First-principles data

| Compound | Space group | Theory | Formation energy [eV/atom] | experiment |
|---|---|---|---|---|
| Sc$_{5}$B$_{6}$ | #187 | LDA | -0.74 | - |
| CsCl-type CsAu | - | HSE06 | -0.26 | - |
| LiSb$_{3}$O$_{7}$ | #7 | r2SCAN+rVV10 | -1.71 | - |
| K$_{2}$Zr$_{2}$Sn$_{2}$O$_{7}$ | #147 | r2SCAN | -2.47 | - |
| Cu$_{2}$P$_{2}$SeS | #9 | r2SCAN | -0.23 | - |
| Ga3Ge4P3 | Imm2 | r2SCAN | -0.28 | - |
| BaPb$_{2}$Sb$_{2}$ | #166 | r2SCAN+rVV10 | -0.60 | - |
| K$_{2}$BaPb | #194 | r2SCAN+rVV10 | -0.31 | - |
| ScMo$_{3}$B$_{6}$ | #38 | r2SCAN | -0.60 | - |
| LiSc$_{2}$Os | #225 | r2SCAN | -0.32 | - |
| K$_{3}$HS | #167 | r2SCAN | -0.82 | - |
| CaSnI$_{4}$ | #11 | r2SCAN+rVV10 | -1.19 | - |
| Rb2Au3GeAs | R3m | r2SCAN+rVV10 | -0.30 | - |
| Ba$_{3}$SrB$_{8}$S$_{16}$ | #89 | r2SCAN | -1.11 | - |
| Hg2SO4 | P2/c | r2SCAN | -1.05 | formation enthalpy = -741.99 kJ/mol (298 K) |
| Cs$_{2}$SrGeO$_{4}$ | #31 | r2SCAN | -2.16 | - |
| BiSeBr | #62 | r2SCAN+rVV10 | -0.61 | - |
| RbBa$_{3}$As$_{2}$H | #44 | r2SCAN | -0.98 | - |
| Cs$_{2}$Li$_{6}$SeS$_{3}$ | #8 | r2SCAN+rVV10 | -1.41 | - |
| CsTi$_{2}$As$_{2}$H | #123 | PBEsol | -0.65 | - |
| HfTe | #129 | r2SCAN | -0.78 | - |
| Hf2TaN4 | C2/m | r2SCAN | -1.67 | - |
| Sr$_{2}$BeMoN$_{4}$ | #82 | PBE | -0.77 | - |
| SrPdCuAs$_{2}$ | #119 | r2SCAN | -0.72 | - |
| ScNb$_{4}$GaSi$_{3}$ | #7 | r2SCAN | -0.73 | - |
| ZrHCl | #166 | PBE | -1.10 | - |
| Pb$_{2}$InNbO$_{6}$ | #146 | HSE06 | -1.80 | - |
| NaCa2BiH2 | Cmcm | r2SCAN | -0.71 | - |
| KLi$_{3}$TiSe$_{4}$ | #160 | r2SCAN+rVV10 | -1.40 | - |
| NaSr$_{2}$SbS$_{4}$ | #8 | r2SCAN+rVV10 | -1.64 | - |
| LiTiAs | #62 | r2SCAN | -0.82 | - |
| Tl3BiF6 | R3 | r2SCAN+rVV10 | -2.17 | - |